Computed values

formula	space group	system	functional	remark	result
trigonal BiTeF	No. 156	-	DFT-LDA	doubtful	CBM effective mass 0.21 m₀
orthorhombic ordered In0.25Al0.75P	No. 69	lattice parameters set to InAl3As4 values	GGA-PBEsol	-	mean density of states in a window of roughly ±0.2 eV centred on EF 0.494 states/eV per atom